compound & space group & functional & remark & ΔE_mix vs. I-4 Na2CdTiO4 and I-4 Li2CdTiO4 [meV per atom] \\
\hline
NaLiCdTiO4 & I-4 & hybrid DFT (HSE06) & doubtful: it includes the strain energy of another functional's geometry & -0.294 \\